Simulation summary

With r²SCAN, we obtain for an O atom (bonded to 3 In and 1 Zn at 1.98 to 2.17 Å) in amorphous indium gallium zinc oxide with an atomic ratio of In:Ga:Zn = 5:1:3 (defect-free, melt-quenched sample 4) (remark: such values missed their lab check; a learned potential made the glass) a C_Q(¹⁷O) of 1.75 MHz and an asymmetry parameter η of the electric field gradient tensor of 0.36. Calculations on the reaction Hf-O-H* + TiCl4 → Hf-O-TiCl3* + HCl (next cycle's ligand exchange; following O-H* + HfCl4 → O-HfCl3* + HCl and then O-HfCl3* + H2O → O-HfCl2(OH)* + HCl and then O-HfCl2(OH)* + H2O → O-HfCl(OH)2* + HCl and then O-HfCl(OH)2* + H2O → O-Hf(OH)3* + HCl; the grafted Hf is bonded to one O and one OH of the surface) on hydroxylated α-cristobalite SiO2(101) with 4.9 single silanols per nm² (slab model with a 1.63 nm² lateral cell) with transition-state theory on RPBE//r²SCAN+rVV10 (remark: r2SCAN+rVV10 missed its lab check on barriers; a lower path may exist; other bonds change too; the products lie above the transition state) yield a log₁₀ of the rate of crossing the barrier from the gas, per free site, in s⁻¹, at p = 1 Torr and T = 100 °C of -9.2, a log₁₀ of the rate of crossing the barrier from the gas, per free site, in s⁻¹, at p = 1 Torr and T = 200 °C of -7.1, a log₁₀ of the rate of crossing the barrier from the gas, per free site, in s⁻¹, at p = 1 Torr and T = 300 °C of -5.7 and a log₁₀ of the rate of crossing the barrier from the gas, per free site, in s⁻¹, at p = 1 Torr and T = 400 °C of -4.7. With HSE, we obtain for N_O in amorphous In-Zn oxide (In:Zn = 5:1) (threefold O site in the pristine host, with Zn at 1.93 Å and In at 2.10 and 2.14 Å) (remark: a learned potential made the glass; not checked against measurements, and a related check on crystals missed; one site in one model) a (+/-) thermodynamic transition level above the valence band edge of 2.08 eV. With HSE06 on r²SCAN geometries, we obtain for an O atom (bonded to 4 In; 2.60 Å from the defect) at an O vacancy holding one H (charge -1; as H on metal; the missing O was bonded to 3 In; nearest metals In at 1.8 Å, In at 1.9 Å, In at 2.2 Å, In at 3.5 Å and In at 3.5 Å) in amorphous In2O3 (remark: such values missed their lab check; a learned potential made the glass; it may ionize in a larger cell; metals trap two of the electrons, and in HSE06 such forms are almost never as stable as charge +1) a C_Q(¹⁷O) of -3.77 MHz.